DFT results

When a surface Rh atom (bonded to H and 9 Rh, and to S of the adsorbate; 0.1 Å above the adsorbate-free surface's top heavy atom; one of 2 alike) beside reacted H2S (split into S (on Rh) and 2 × H (on Rh)) on uncovered (111) face of rhodium (coverage = 1.01/nm2) is calculated with RPBE ΔSCF on r2SCAN+rVV10 geometries (remark: other products may be lower), the Rh 3d5/2 BE (vs. E_F, one-point calibration to experiment) is 307.12 eV and the Rh 3d5/2 CLS relative to the substrate component is -0.10 eV.